crystal  case  method  remark  result
aqueous-phase hydrolysis of the Sc-N linkage by water in the Sc(OH)<sub>2</sub>(H<sub>2</sub>O)-NHSc(OH)<sub>2</sub>(H<sub>2</sub>O) cluster representing ScN  3 further explicit waters, in pure water, hydrolysis  LC-ωPBE-D3(BJ)/SMD//B3LYP-D4  this method missed its lab check; includes the metal's uptake of water; the metal may hold too few waters; forms with a further bridge, which can be much lower, were left out  ΔG of the reactant complex vs. separated reactants (25 °C) -59.0 kJ/mol; Gibbs energy of the transition state relative to the separated reactants (Sc-N breaks and H transfer, 25 °C) -6.4 kJ/mol; ΔG of the product complex vs. separated reactants (25 °C) -104.1 kJ/mol
the aqueous cleavage of the Si-O bond of SiF3-OSO2OH (a cluster model of SiO2 in sulfuric acid) by OH⁻  3 further explicit waters, etchant at 1 mol/L, associative path  r2SCAN-D4/SMD//B3LYP-D4  this method missed its lab check  ΔG of the reactant complex vs. separated reactants (25 °C) -135.2 kJ/mol; free energy of intermediate 1 (adduct) at 25 °C with respect to the separated reactants -167.6 kJ/mol; free energy of the hydrogen-transfer transition state TS2 with respect to the isolated reactants at 25 °C -155.7 kJ/mol; relative Gibbs energy of the adduct INT2 (25 °C, separated reactants as zero) -177.4 kJ/mol; relative Gibbs energy of TS3 (Si-O scission, 25 °C, separated reactants = 0) -158.5 kJ/mol; ΔG of the product complex vs. separated reactants (25 °C) -181.0 kJ/mol